{"formula": "tin diselenide (SnSe₂)", "sg": "I4̄2d", "case": "(110) slab, t_film = 17.8 Å", "xc": "DFT (PBE)", "conduction band minimum below the vacuum level [eV]": 5.00, "observed": "SnSe2 (P-3m1): electron affinity = 5.18 eV (n-type)"}
{"formula": "InAl₂P₃", "sg": "I4̄m2", "case": "(100) slab, t_film = 7.9 Å", "xc": "HSE06@PBE", "IP [eV]": 5.95}
{"formula": "HfZr2N3", "sg": "I4/mmm", "xc": "DFT (PBE)", "density of states N(E) averaged over approximately EF ± 0.2 eV [states/eV per atom]": 0.309}
{"formula": "BaSrHfZrO₆", "sg": "I4̄", "case": "(100) slab, t_film = 8.8 Å", "xc": "DFT (PBE)", "conduction band minimum below the vacuum level [eV]": 2.20}
{"formula": "PtCuAl₃", "sg": "P3m1", "xc": "PET-MAD-S 1.6 (machine-learned potential)", "G_VRH [GPa]": 80.71, "Hill-averaged Young's modulus [GPa]": 199.3, "single-crystal elastic constant C11 [GPa]": 227.6, "single-crystal elastic constant C12 [GPa]": 71.82, "single-crystal elastic constant C13 [GPa]": 55.95, "single-crystal elastic constant C33 [GPa]": 309.0}
{"formula": "Nb2AsP", "sg": "Pc", "case": "(010) surface, 4.8 Å film", "xc": "DFT (PBEsol)", "work function Φ [eV]": 4.76}
{"formula": "bismuthinite (Bi2S3)", "sg": "Pnma", "case": "sheet, 1 layer", "xc": "DFT (LDA)", "average electron effective mass [mₑ]": 0.28}
{"formula": "TaMoN₂", "sg": "P3̄m1", "xc": "DFT (PBEsol)", "minimum optical phonon frequency ω_min at the Γ point (imaginary modes negative) [1/cm]": 172.4}